{"formula": "monoclinic HfO2", "sg": "#14", "case": "F substituting for O adjacent to In substituting for Hf, charge +1, spin 1/2, on the O site with 3 Hf at a mean 2.08 Å, about C1 symmetry, nucleus: Hf with 7 O at 2.04 to 2.20 Å, 2.14 Å from the atom with the most spin", "xc": "r2SCAN on HSE06 geometries", "remark": "the isotropic part lacks core polarization", "isotropic component of the ¹⁷⁷Hf hyperfine tensor [MHz]": -17.9, "¹⁷⁷Hf anisotropic hyperfine parameter b (A∥ = a + 2b) [MHz]": -0.64}